Simulation summary

## wolfram [Im-3m, No. 229], (750) face, unreconstructed (110) vicinal
r2SCAN+rVV10 on rescaled PBEsol geometries results
remark: not checked against measurements
WF: 4.69 eV
measured: W (Im-3m): work function = 4.63 eV

## dehydrated amorphous SiO2 with 1.4 free OH groups per nm² and strained, exposed Si atoms, reaction AsH3 → AsH2* + H* (opening one of the surface's Si-O bonds), simulation cell cross-section 1.45 nm²
ωB97M-V//r2SCAN+rVV10 results
remark: not checked against measurements; one patch of a glass that a learned potential made; the slab has a lower form
reaction energy from the separated reactants to the adsorbed products: -0.69 eV

## InGaZnO4 [P2/m], Sn on Ga's site next to a vacancy of O, Ga and Zn ordered in rows, charge +1, on the O site with 2 Ga at 1.88 to 2.15 Å and 2 Zn at 1.97 Å, atom: Sn with 4 O at 2.07 to 2.25 Å, part of the defect
r2SCAN results
ground-state Bader charge of Sn: 1.52 e

## [Si(C2H5O2)(OH)3]⁰(aq), tetrahedral, singlet, ligand bound by 1 alcohol O, protonated at alcohol O; ligand, in any protonation state: ethylene glycol
B3LYP-D4/C-PCM with no outer waters results
harmonic wavenumber of the highest-frequency mode: 3815 cm^-1

## 3C-SiC [F-43m], interstitial Fe, neutral, 2 unpaired electrons, 1e20 defects/cm³
HSE06 (partly with r2SCAN force constants) + T-matrix and Boltzmann transport results
remark: the same calculation in r2SCAN missed its lab check; leaves out scattering by the defect's spin or reorientation; may not be converged in the phonon mesh; from a small supercell, whose images affect the defect strongly
κph at T = 200 K: 276 W/m·K
κph at T = 400 K: 160 W/m·K
κph at T = 600 K: 117 W/m·K

## amorphous Si3N4 with 4.3 NH2 and 4.3 NH per nm², carrying the product of Mo(PhEt)2 → Mo(PhEt)* + PhEt, H2 adsorbed, 1.16 nm² cell
r2SCAN+rVV10 results
remark: one patch of a glass that a learned potential made; the precursor's own reaction is doubtful; the slab has a lower form
change in the surface-normal dipole moment per cell on adsorption, positive if its positive end is on the vacuum side: 0.00 e Å
vibrational zero-point term in the adsorption energy: 0.07 eV
entropy of adsorption in the harmonic approximation at 250 °C and 1 bar: -82 J/(mol K)

## bare Ru(0001) slab, N atom (bonded to 2 C, and to Ru of the surface) of intact adsorbed imidazole, adsorbed at a surface density of 0.99 × 10¹⁴ per cm²
r2SCAN on r2SCAN+rVV10 geometries results
Bader charge on N in the ground state: -1.13 e
Bader charge of N with the core hole (hole charge included): -1.15 e
adsorbate Bader electron gain in the core-hole state (overstates charge transfer): 0.84

## gas-phase reaction BH2(NHtBu) → BH2 + NHtBu
PBE0-D3(BJ) results
initial-state B-N bond length for the ligand that is lost: 1.384 Å
total WMBO to the leaving ligand: 1.50
relaxed force constant of the bond that breaks: 688 N/m
total Bader charge of the departing ligand in the reactant complex: -0.70 e
ΔE_elec for dissociation into unrelaxed fragments: 593 kJ mol⁻¹